compound; system; method; average Ga-N bond distance [Å]; average Ga-C bond distance [Å]; intermolecular d_min(C···H) [Å]; shortest H···H contact between neighboring molecules [Å]; intermolecular d_min(N···H) [Å]; intermolecular d_min(Ga···C) [Å]
solid Ga(C8H11N2)2(Me) (C8H11N2 has SMILES CC(C)N=Cc1ccc[n-]1); molecular crystal, space group P21/c, 8 formula units per primitive cell, hypothetical packing copied from the Al analogue; rev-vdW-DF2; 2.081; 1.976; 2.61; 2.07; 2.83; 4.17